Simulation summary

At the HLE17 level, the intermetallic HfZrRuRh(110) surface (space group F4̄3m) (6.9 Å slab) (remark: doubtful) shows an average DOS within approximately ±0.2 eV of the Fermi level of 0.692 states/eV per atom.
According to DFT (r2SCAN), the (100) surface of Ag4Al5 (space group P-1) (8.1 Å film) (remark: doubtful) has an average DOS within approximately ±0.2 eV of the Fermi level of 0.388 states/eV per atom.
According to BEEF-vdW, the (110) surface of Ti2MnFe (space group Fm-3m) (8.3 Å film) (remark: doubtful) has an average DOS within approximately ±0.2 eV of the Fermi level of 1.038 states/eV per atom, a spin polarization near EF of -42.63 % and a highest spin moment of any atom of 2.623 Bohr magnetons.
At the DFT (PBEsol) level, the (111) surface plane of magnesium indium nitride (Mg₆In₂N) (space group Fm3̄m) (15.3 Å slab) shows an average DOS within approximately ±0.2 eV of the Fermi level of 0.441 states/eV per atom.
According to hybrid DFT (HSE06), a (100)-cut slab of Hf₅C₄N (~11 Å thick ({310} of the parent cubic lattice), outermost C replaced by Si) has an average DOS within approximately ±0.2 eV of the Fermi level of 0.133 states/eV per atom.
According to DFT (r2SCAN), the (110) surface of WAu (space group Pm-3m) (13.6 Å film) has an average DOS within approximately ±0.2 eV of the Fermi level of 0.982 states/eV per atom.
At the DFT (r2SCAN) level, the (10-11) surface of Ni2Se3 (space group R-3c) (5.0 Å film) shows an average DOS within approximately ±0.2 eV of the Fermi level of 0.680 states/eV per atom.
According to DFT (LDA), a (110)-cut slab of intermetallic MgY₂Sc (around 7 angstroms thick, outermost magnesium swapped out for silver) has an average DOS within approximately ±0.2 eV of the Fermi level of 1.649 states/eV per atom.
At the r²SCAN+SOC level, the (110) surface of CaMgLaAg (space group P4mm) (8.0 Å film) shows an average DOS within approximately ±0.2 eV of the Fermi level of 0.858 states/eV per atom.
At the DFT (r2SCAN) level, the (101̄0) surface plane of strontium silver copper antimonide (SrAgCu₂Sb₂) (space group P3̄m1) (3.8 Å slab) shows an average DOS within approximately ±0.2 eV of the Fermi level of 0.448 states/eV per atom.
At the DFT (LDA) level, the Heusler TaCo₂Al(110) surface (8.3 Å slab) shows an average DOS within approximately ±0.2 eV of the Fermi level of 0.922 states/eV per atom and a highest spin moment of any atom of 0.001 Bohr magnetons.
According to DFT (r2SCAN), the intermetallic MgAg₃Ga₃(101̄1) surface (space group R3̄) (12.2 Å slab) has an average DOS within approximately ±0.2 eV of the Fermi level of 0.318 states/eV per atom.
At the HSE03 level, the intermetallic NbPd₂(010) surface (space group Immm) (7.8 Å slab) shows an average DOS within approximately ±0.2 eV of the Fermi level of 0.687 states/eV per atom.
According to DFT (r2SCAN), the intermetallic Ta₆Nb(100) surface (space group C2/m) (10.3 Å slab) has an average DOS within approximately ±0.2 eV of the Fermi level of 1.234 states/eV per atom.
At the DFT (r2SCAN) level, SrAu4CuGa2 (space group R-3m) shows an average DOS within approximately ±0.2 eV of the Fermi level of 0.369 states/eV per atom.
At the r²SCAN+D3(BJ) level, a freestanding sheet of niobium iridium sulfide (Nb₂IrS₆) (space group C2/m) (1L) shows an average DOS within approximately ±0.2 eV of the Fermi level of 0.150 states/eV per atom.